compound	theory	remark	result
isolated Pt adatom on two pseudomorphic Ru layers grown on Pt(111)	r2SCAN+rVV10	the added element's arrangement is assumed	shortest distance to an Ru atom at the transition state of the lowest-barrier hop 2.54 angstrom; adatom z coordinate at the saddle point of the easiest hop, with the clean surface's topmost atom at z = 0 2.06 angstrom; net atomic charge from Bader analysis at the saddle of the easiest hop -0.45 e; adatom local spin magnetic moment, magnitude, by Hirshfeld analysis at the saddle of the minimum-barrier hop 0.00 μB
single Mo adatom on Ir(111) covered by one pseudomorphic Ru layer	r2SCAN+rVV10	the program warned about an electronic state; the added element's arrangement is assumed	closest Ru separation at the energetically most favourable adsorption site 2.33 angstrom; height above the topmost atom of the clean surface at the most stable adsorption site 1.68 angstrom; Bader charge q in the most favorable site 0.53 e; size of the adatom's Hirshfeld spin moment at its lowest-energy binding site 0.00 μB; energy in the hcp hollow less that in the fcc hollow -0.463 eV
a single Cu adatom on Ru(0001) with Ti in a quarter of its top layer	r2SCAN+rVV10	the added element's arrangement is assumed	shortest distance to an Ru atom at the transition state of the lowest-barrier hop 2.37 angstrom; adatom z coordinate at the saddle point of the easiest hop, with the clean surface's topmost atom at z = 0 1.90 angstrom; net atomic charge from Bader analysis at the saddle of the easiest hop -0.11 e; adatom local spin magnetic moment, magnitude, by Hirshfeld analysis at the saddle of the minimum-barrier hop 0.00 μB
isolated Cu adatom on two pseudomorphic Ru layers grown on Cu(111)	DFT-PBEsol	the adatom is partly embedded, or the surface buckles under it; probably depends on the cell's size; the added element's arrangement is assumed	closest Ru separation at the energetically most favourable adsorption site 2.50 angstrom; height above the topmost atom of the clean surface at the most stable adsorption site 1.89 angstrom; Bader charge q in the most favorable site 0.09 e; size of the adatom's Hirshfeld spin moment at its lowest-energy binding site 0.00 μB
a single Ru adatom on one layer of pseudomorphic Ru on Rh(111)	DFT-PBEsol	functionals disagree on its spin; the added element's arrangement is assumed	shortest distance to an Ru atom at the transition state of the lowest-barrier hop 2.28 angstrom; adatom z coordinate at the saddle point of the easiest hop, with the clean surface's topmost atom at z = 0 1.74 angstrom; net atomic charge from Bader analysis at the saddle of the easiest hop -0.01 e; adatom local spin magnetic moment, magnitude, by Hirshfeld analysis at the saddle of the minimum-barrier hop 0.00 μB